{"compound": "clean AlN(0001)-(2×2) surface with Al adatoms", "system": "neutral P atom on N's site, simulation cell of area 1.00 nm²", "method": "r²SCAN+rVV10", "remark": "this method missed its lab check", "segregation energy from the sixth atomic layer to the second atomic layer (negative if favourable) [eV]": -2.18}
{"compound": "clean InN(0001)-(2×2) with In adatoms", "system": "neutral Sb atom on N's site, surface supercell of 1.30 nm²", "method": "r²SCAN+rVV10", "remark": "this method missed its lab check; includes a rearrangement of the surface; its electronic state is in doubt", "segregation energy from the sixth atomic layer to the second atomic layer (negative if favourable) [eV]": -2.13}
{"compound": "H-passivated GaN(000-1)", "system": "neutral Be atom on Ga's site, 75% H coverage of the top-layer atoms, lateral cell area 1.05 nm²", "method": "rev-vdW-DF2//r²SCAN+rVV10", "remark": "r2SCAN+rVV10 missed its lab check; may include the trapping of the dopant's carrier; the polar slab has an unscreened field", "segregation energy from the sixth atomic layer to the second atomic layer (negative if favourable) [eV]": -0.63, "segregation energy from the sixth atomic layer to the fourth atomic layer (negative if favourable) [eV]": 0.00}